DFT results

compound  symmetry  method  remark  ΔH_mix relative to HfTa3O8 (Pmmm) and HfTa3Se8 (Pmmm) [meV/atom]
HfTa3Se7O  Pmm2  MACE-MPA-0 (machine-learned potential)  doubtful: the cell and its end members may not have kept one structure  51.46